1. amorphous SiO2 with 4.1 OH per nm², band of the Hf-N stretch of N bonded to two C and Hf (mixed with the rock of CH3 bonded to C; skeletal bend at N bonded to two C and Hf; the higher in wavenumber of 2 such; one mode per cell) at the reacting site before the step O-H* + O-Hf(NEtMe)3* → (O)2Hf(NEtMe)2* + HNEtMe (earlier: Hf(NEtMe)4 binds at O-H and loses NEtMe as HNEtMe), 1.5 nm² cell: rev-vdW-DF2 (remark: one small patch, and a learned potential made the glass) d_avg of the bonds involved in the stretching mode 2.016 angstrom
2. otherwise H-passivated Si(001)-(2×1) surface, band of the symmetric Si-H stretch of SiH2 bonded to Cl and Ge (one mode per cell) at the reacting site after the step SiH2Cl2(g) → SiH2Cl* + Cl* (at the two atoms of one dimer (bare Si and bare Ge)), cell covering 2.4 square nanometres: rev-vdW-DF2 (remark: the product may have lower forms) d_avg of the bonds involved in the stretching mode 1.496 angstrom